DFT results

DFT (PBEsol) run on rock-salt magnesium selenide (remark: without LO-TO splitting) finished: ω_max(Γ) = 190 cm⁻¹